DFT results

compound, symmetry, system, experimental value, method, remark, result
"Te–Ga in 8 µm of silicon, doped to 3e14 cm⁻³", -, -, -, "VASP (PBE, one k-point)", -, first defect level above the valence band maximum 0.836 eV; last level's depth below the conduction band minimum 0.318 eV; log10 dark current -19.2 A/cm²
RhTeI, C2/m, -, -, r²SCAN+rVV10, -, net magnetic moment μ 0.00 μB/atom
Ni6Si2B, "P-62m, #189", -, -, r²SCAN, -, ΔHf -0.47 eV atom⁻¹
"BP with Be impurities at 10^19 cm⁻³, grown at 975 °C under conditions corresponding to 0.5 on a scale from anion-poor (0) to anion-rich (1)", -, -, -, our DFT code (r²SCAN), -, log₁₀(p/cm⁻³) 18.85; supersaturation Δμ 0.0793 eV
"GaSb–AlSb alloy (40% AlSb) doped with Zn to 10^20.35 cm⁻³, grown at 695 °C, anion share 0.75 and a hydrogen partial pressure of 10^−4 bar, with a post-growth anneal at 350 °C", -, -, -, our DFT code (r²SCAN), "in holes, at the solubility limit", log₁₀ of the upper limit on doping in cm⁻³ 20.73
MoNiP, "P-62m, #189", (11-21) slab, -, RPBE, -, adsorption energy of atomic nitrogen at the GGA-RPBE level -1.10 eV; adsorption energy of atomic oxygen at the GGA-RPBE level -1.03 eV; RPBE adsorption energy difference E_ads(N) − E_ads(O) -0.07 eV
scheelite calcium wolframate, -, -, "density = 6.1 g/cm³ (scheelite, specific gravity)", r²SCAN, -, theoretical density 6.14 g/cm³; energy above the convex hull of competing phases -130 meV/atom; cohesive energy of the solid 6.43 eV atom⁻¹
"3C-SiC:NV⁻ (C cap, Ge side, Sn back, strain (−2, +2, +2)%)", -, -, -, r²SCAN energies of spin-polarised determinants, -, ΔEST (singlet minus triplet) 0.14 eV